- HfZrO₄ (space group No. 115), +0.8% uniaxial strain along [110]: HSE06@PBE computed direct band gap 6.290 eV
- Ga₃PAsSb (space group No. 8): PBEsol (remark: doubtful: the gap is so narrow that the bands may be crossed or inverted) computed direct band gap 0.076 eV
- LuZn₃PAs₂ (space group No. 187), +1% uniaxial strain along [0001], other dimensions held: PBE0@PBE computed direct band gap 2.376 eV
- ilmenite-type LiTaO₃: mBJ computed direct band gap 5.800 eV; vs observed: LiTaO3 (R3c): smallest direct gap 4.9 eV (298 K)
- SnGe₂O₆ (space group No. 21): r²SCAN computed direct band gap 3.208 eV
- Ga7AlN8 (space group P3m1), +2% biaxial strain in the (0001) plane, other dimensions held: HSE06@PBE computed direct band gap 3.091 eV
- SnSiGe2O8 (space group P-1), +1% biaxial strain in the (001) plane: r²SCAN computed direct band gap 2.493 eV
- rutile (TiO₂): HSE06 computed direct band gap 3.461 eV; vs observed: smallest direct gap 3.2 eV (rutile)
- rhombohedral BaTiO3 (space group R3m), +3% biaxial strain in the (0001) plane, other dimensions held: HSE06 computed direct band gap 4.812 eV; vs observed: unstrained BaTiO3 (tetragonal, P4mm): smallest direct gap 3.13 eV (single crystal, 298 K, from k^2 extrapolation, optical absorption edge)
- Ba2HgO3 (space group C2/c): PBE0@PBE computed direct band gap 3.335 eV
- Cs₂AuScCl₆ (space group No. 31), at 4 GPa: PBEsol computed direct band gap 1.259 eV
- Hf₅S₆Se₄ (space group No. 8), -2% biaxial strain in the (001) plane: HSE06@PBE computed direct band gap 1.322 eV